First-principles data

Task: estimate the HSE06 on r²SCAN+rVV10 geometries result for a free-standing Hf0.5Zr0.5O2 slab (parent phase: tetragonal P42/nmc, orientation: (001), cation layers: 8) (hkl relative to a 3.6 Å × 3.6 Å × 5.2 Å cell, alternating Hf and Zr cation planes, each surface covered with 2 H2O per 26 Å² cell) (remark: not checked against measurements; it may have no barrier to the lower form; only metastable).
Answer: E_rel w.r.t. monoclinic P21/c bulk and H2O(g) at 0 K 147.3 meV per cation